Calculated properties

DFT (LDA) predicts that ZnSnS (zinc tin sulfide) (space group P2_1/m, no. 11) has an average DOS within approximately ±0.2 eV of the Fermi level of 0.211 states/eV per atom.